{"compound": "Si(100)-(2×1):H with one H on each dimer atom", "system": "etch step (*Si)2(*SiH)GeF + HF(g) → (*Si)(*SiH)GeF2 + *SiH (HF breaking the Ge-Si back bond; Ge in place of the reacting Si atom), simulation cell with a 1.18 nm² cross-section parallel to the surface", "method": "r2SCAN+rVV10", "ZPE correction to E_a (from the adsorbed state) [eV]": -0.15, "ZPVE correction to the saddle-point energy relative to isolated reactants [eV]": -0.07, "ΔZPE_ads (before reaction) [eV]": 0.08, "reaction ZPE change, ΔZPE_rxn (product minus separated reactants) [eV]": 0.01}
{"compound": "α-cristobalite SiO2(101) slab terminated by 4.9 single Si–OH groups per nm² of surface", "system": "etch step (*O)3SiF + COF2(g) → (*O)2SiF2 + *OCOF (COF2 breaking the Si-O back bond), computational cell spanning 1.63 nm² in the surface plane", "method": "r2SCAN+rVV10", "barrier ZPE correction (referenced to the adsorbed initial state) [eV]": -0.03, "ΔE_ZPE of the transition state vs. separated reactants [eV]": 0.00, "zero-point vibrational energy (ZPVE) correction to the pre-reaction adsorption energy [eV]": 0.03, "ΔE_ZPE for forming the product from the separated reactants [eV]": 0.05}
{"compound": "Si0.5Ge0.5(100)-(2×1), with one Cl on each dimer atom", "system": "etch step (*Si)GeCl3 + *Si-Cl → *Si-*Si + GeCl4(g), where the two that stay were already bonded before the step (GeCl4 leaving, with a neighbour's Cl; once the site has reacted with 2 Cl2), at a site where one Ge atom starts bonded to Cl at 2.17, Cl at 2.17, Cl at 2.17, Si at 2.52 Å, 1.22 nm² cell", "method": "r2SCAN+rVV10", "remark": "includes the strain of a crowded layer; one random arrangement of the alloy", "ZPE correction to the activation energy [eV]": -0.06, "zero-point vibrational energy correction to the reaction energy, final state the separated products [eV]": -0.05}